Formula	Space group	Case	Functional	Remark	Result
polar orthorhombic HfO₂	Pca2₁, No. 29	oxygen-site vacancy, q = +1, S = 1/2, 3-fold coordinated O site with a mean Hf–O distance of 2.10 Å, approximate C1 symmetry	r²SCAN on HSE06 geometries	the electron may be partly the host's own	net unpaired spin on all hafnium atoms combined 0.62 electrons; net unpaired spin on all oxygen atoms combined 0.38 electrons
Si-I	-	aluminum interstitial, charge +2, spin 1/2, about Td symmetry, nucleus: Si with 4 Si at 2.35 to 2.36 Å, 4.54 Å from the atom with the most spin, mean of 12 alike	r²SCAN on HSE06 geometries	the isotropic part lacks core polarization	A_iso(²⁹Si) -3.15 MHz; ²⁹Si anisotropic hyperfine parameter b (with A∥ = a + 2b) -0.98 MHz
cubic CoSi₂	Fm-3m, No. 225	free-standing (110) slab, 1.13 nm thick,, thickness 6 ML, temperature 300 K, current direction [1-10]	RPBE on rescaled r²SCAN geometries	not checked against measurements	Sharvin conductance per width G_Sh/W at a Fermi-level offset of -0.2 eV 8.20 G₀/nm; Sharvin conductance per width G_Sh/W at a Fermi-level offset of -0.1 eV 7.63 G₀/nm; Sharvin conductance per width G_Sh/W at a Fermi-level offset of +0.1 eV 10.7 G₀/nm; Sharvin conductance per width G_Sh/W at a Fermi-level offset of +0.2 eV 10.7 G₀/nm
reaction AlCpI2* → AlCpI* + I* on Al/Sc-terminated Al3Sc(111)	-	-	harmonic transition-state theory on r²SCAN+rVV10//rev-vdW-DF2	the same calculation in rev-vdW-DF2 missed its lab check on barriers	log10 k_fwd (s⁻¹) at 200 °C 11.2; log10 k_fwd (s⁻¹) at 300 °C 11.5; log10 k_fwd (s⁻¹) at 400 °C 11.6; log10 k_b (s⁻¹ per site, unit coverages) at 300 °C 9.7; log10 of the reactive sticking coefficient at 300 °C 0.0
Si2N2O	Cmc21	Cu on Si's site, charge +1, spin 2, about C1 symmetry, nucleus: Si with 1 O at 1.61 Å and 3 N at 1.70 to 1.76 Å, 3.0 Å from the atom with the most spin	r²SCAN on HSE06 geometries	-	Voronoi spin population of the atom -0.003 electrons
Cr-doped polar orthorhombic HfO₂ (Pca2₁) with Cr on 12.5% of cation sites and charge-compensating vacancies on 3.12% of O sites	-	fully relaxed Hf₂₈Cr₄O₆₂ supercell, one special quasi-random structure	r²SCAN+rVV10	-	density ρ 9.824 g/cm3; effective IR-active phonon frequency 309 cm-1
gaseous ScCl2⁺	-	singlet, cation of: scandium dichloride	ωB97X-D3(BJ)	-	zero-point energy 0.071 eV
Σ9(221)[1-10] STGB in CsCl-type NiAl with S substituted for Ni	-	segregant areal density 1.35 nm^-2	PBEsol + Landauer transport	the same calculation in r2SCAN missed its lab check on pure metals' clean boundaries; a lower structure may exist; may not be converged	solute-induced increase in specific grain boundary resistance 0.090 fΩ m²; RA 1.16 fΩ m²; ⟨R⟩, average electron reflection probability 55.1 %; areal Landauer conductance 0.4772 ×10¹⁵ S/m²
gas-phase dissociative ionization e⁻ + GaMeEt → GaMe⁺ + C2H5 + 2 e⁻	-	-	CCSD(T)//ωB97X-D3(BJ)	not checked against measurements	thermochemical threshold at 0 K 9.07 eV
gas-phase dissociative attachment (e + NClBr₂ → Br + NClBr⁻, anion made up of weakly associated fragments)	-	-	CCSD(T)//ωB97X-D3(BJ)	not checked against measurements	thermochemical threshold at 0 K -1.16 eV
clean TiN(100) versus amorphous SiO₂ with a surface OH density of 4.1 per nm²	-	initial uptake of WF6 after the inhibitor butanethiol (100 Pa; a layer with a one-molecule gap in each cell wherever it stays), at 10 Pa precursor	transition-state theory on r²SCAN+rVV10 (no better than guessing on published processes)	this method missed its lab check on sticking probabilities; first steps on ideal surfaces, not a film's selectivity; one patch of a glass that a learned potential made; the slab has a lower form; this approach missed its lab check on selectivity; uptake on TiN(100) is rough	log₁₀(r(TiN(100))/r(SiO₂)), T = 250 °C 4.2
W at the Σ7 (21-30)[0001] symmetric tilt grain boundary in hcp Ru	-	solute in place of Ru, solute density per area 3.28 nm⁻²	r²SCAN + Landauer transport	this method missed its lab check on pure metals' clean boundaries; may not be converged	solute-induced increase in specific grain boundary resistance 0.121 fΩ m²; RA 0.697 fΩ m²; ⟨R⟩, average electron reflection probability 50.5 %; areal Landauer conductance 0.7248 ×10¹⁵ S/m²
bare Mo(110) slab	-	reaction HfI4 → HfI3* + I*, supercell area 1.12 nm², p_gas = 10 Pa	transition-state theory on optB88-vdW//r²SCAN+rVV10	r2SCAN+rVV10 missed its lab check on sticking probabilities; no saddle was found; the path is probably at a poor site; the product can fall back, so it assumes a further step that takes 1 s	log10 of the net rate per site in s⁻¹ at 150 °C, ignoring competing reactions -3.6; log10 of the net rate per site in s⁻¹ at 250 °C, ignoring competing reactions -3.0; log10 of the net rate per site in s⁻¹ at 350 °C, ignoring competing reactions -2.5; log10 of the net rate per site in s⁻¹ at 450 °C, ignoring competing reactions -2.2
gaseous RuF2	-	-	ωB97M-V//PBE0-D3(BJ)	spin-orbit coupling is treated only roughly	multiplicity of the most stable spin state 5
the gas-phase dissociative electron attachment e⁻ + Co(SiCl3)(CO) → Co(CO) + SiCl3⁻	-	-	B2GP-PLYP-D3(BJ)//ωB97X-D3(BJ)	not checked against measurements	thermochemical threshold at 0 K 0.38 eV
Si–N bond cleavage in Si(CH₃)(OH)₂-NHSiH₃ (a cluster model of SiCN) by HF in aqueous solution	-	1 M etchant, 3 more waters treated explicitly, associative channel	ωB97M-V/SMD//B3LYP-D4	this method missed its lab check	relative electronic energy of the pre-reactive complex (separated reactants set to zero) -38.8 kJ/mol; ΔE‡_el (separated reactants → TS1, Si-F bond formation) -14.6 kJ/mol; E_el(adduct intermediate) − E_el(separated reactants) -71.6 kJ/mol; electronic energy of the second saddle point (Si-N breaking) relative to the separated-reactant asymptote -62.7 kJ/mol; electronic energy change from the isolated reactants to the product complex -93.2 kJ/mol
the gas-phase reaction MoOCl4 + B(OH)(OSiH3)2 → Mo(OB(OSiH3)2)(OH)Cl4	-	second reactant: a molecular model of boron's hydroxyl; surface modeled: silica	transition-state theory with Eckart tunneling on r²SCAN-D4//ωB97X-D3(BJ) (ωB97X-V for some structures)	not checked against measurements	common logarithm of the high-pressure limiting rate coefficient in cm³ molecule⁻¹ s⁻¹ at 100 °C -28.5; common logarithm of the high-pressure limiting rate coefficient in cm³ molecule⁻¹ s⁻¹ at 200 °C -26.0; common logarithm of the high-pressure limiting rate coefficient in cm³ molecule⁻¹ s⁻¹ at 300 °C -24.2; common logarithm of the high-pressure limiting rate coefficient in cm³ molecule⁻¹ s⁻¹ at 400 °C -23.0
gas-phase reaction CoCp(CO) + SiH3OH → CoH(OSiH3)Cp(CO)	-	second reactant: a molecular model of a lone silanol, in its smallest model; surface modeled: silica	PW6B95-D3(BJ)//ωB97X-D3(BJ)	not checked against measurements	ΔH_r(T = 298 K) 36.8 kJ/mol
bare W(110) slab	-	reaction MoO2(acac)2 → C10H13MoO6* + H* (by C-H scission; MoO2(acac)2 = bis(acetylacetonato)dioxomolybdenum) at a full inhibitor layer of aniline (bound by aniline → C6H6N* + ½ H2; 2.0 per nm²), cell footprint 1.48 nm²	optB88-vdW//r²SCAN+rVV10	not checked against measurements	E_TS − E(separated reactants) -2.35 eV; activation barrier from the adsorbed state 1.83 eV; increase in TS energy caused by the inhibitor, relative to the uninhibited surface, each at its best site 2.83 eV; reaction energy from the separated reactants to the adsorbed products -3.63 eV
OH-terminated a-MoO₃ (4.1 OH/nm²) as a model for molybdenum native oxide	-	dichlorobis(cyclopentadienyl)hafnium adsorbed, cell footprint 1.46 nm²	transition-state theory on HSE06-D3(BJ)//r²SCAN+rVV10	not checked against measurements; one patch of a glass that a learned potential made	Arrhenius E_a for molecular desorption at 250 °C 0.65 eV; log10 of the molecular desorption rate constant in s⁻¹ at 150 °C 10.6; log10 of the molecular desorption rate constant in s⁻¹ at 250 °C 12.1
Ir(111) (clean surface)	-	C atom (bonded to H, 2 C and Ir; one of 6 alike) of intact adsorbed (1,3-cyclohexadiene)(methylcyclopentadienyl)iridium, adsorbed at a surface density of 0.98 × 10¹⁴ per cm²	RPBE ΔSCF on r²SCAN+rVV10 geometries	its lab check passed, but had no case like this; partly dissociated, with a bond stretched by over 18%	binding energy E_b of the carbon 1s level with respect to the Fermi energy after calibration to one experimental line 284.51 eV
the gas-phase dissociation PHF2 → PF2 + H	-	-	B2GP-PLYP-D3(BJ)//ωB97X-D3(BJ)	not checked against measurements	energy required to break the bond at T = 0 K 3.05 eV
wurtzite-type Al₀.₇₅Sc₀.₂₅N substituted with zinc on 12.5% of the cation sites and compensating nitrogen vacancies on 4.17% of the nitrogen sites	-	fully relaxed Al₃₀Sc₁₂Zn₆N₄₆ supercell, one special quasi-random structure	r²SCAN	the same calculation in HSE06 missed its lab check	theoretical E_gap (counting any defect levels) 1.6 eV
the product complex of the gas-phase ligand exchange SiHCl3 + Al(C2H5)3 → SiCl3CH2CH3 + AlH(C2H5)2	-	singlet	ωB97X-D3(BJ)	-	interatomic distance R(Si-H) for the bond cleaved during the reaction 4.83 Å; Mayer bond order of the Si–H bond broken in the reaction 0.00; interatomic distance R(Al-C) for the bond cleaved during the reaction 4.60 Å; Mayer bond order of the Al–C bond broken in the reaction 0.00; Si-C bond distance (bond that forms during the reaction) 1.84 Å; MBO(Si–C) for the bond formed during the reaction 1.15